Calculated properties

| Compound | Symmetry | System | Functional | Mean NN distance [Å] | Film thickness (nucleus to nucleus) [Å] | Shortest nearest-neighbor distance [Å] |
|---|---|---|---|---|---|---|
| Pd2GeSi | Pmn21 | (100) surface, 5.2 Å film | PBEsol | 2.409 | 3.311 | 2.368 |